First-principles data

crystal	space group	functional	r2SCAN electronic dielectric constant
BaTa2O3(AsO4)2	Cm	DFT (r2SCAN)	3.56
barium hydroxybromide	Pnma	DFT (r2SCAN)	3.07